Computed values

RPBE gives F₂(ads) on TiN(111) with NH termination, one NH on every next nitrogen lattice site (coverage 1.08 per nm², reacted: split into 2 × F (on Ti), 1 F-F bond opened) (remark: an idealized termination) a shortest F_ads–Ti_surf bond distance of 1.86 Å.

rev-vdW-DF2 gives Ir(Me-amd)(CO)2 adsorbed on Ir(111) (Me-amd: N,N'-dimethylacetamidinate) (remark: this method missed its lab check on binding energies) a ΔG_ads (harmonic approximation, 200 °C, 10 Pa) of -1.91 eV, a ΔG_ads (harmonic approximation, 300 °C, 10 Pa) of -1.60 eV and a ΔG_ads (harmonic approximation, 400 °C, 10 Pa) of -1.30 eV.

ωB97M-V//ωB97X-D3(BJ) predicts that gaseous S2F2 (name: disulfur difluoride) has a S 3p character of the excess-electron orbital in the relaxed anion of 79 %, a F 2p character of the excess-electron orbital in the relaxed anion of 17 % and a root-mean-square (RMS) radius of the orbital occupied by the extra electron in the geometry-optimized anion of 1.8 Å.

ωB97M(2)//PBE0-D3(BJ) gives the gas-phase reaction AlMe2Cl(SMe2) → AlMe2Cl + Me2S (remark: this method missed its lab check) a bond dissociation enthalpy at 298 K of 86.7 kJ mol⁻¹.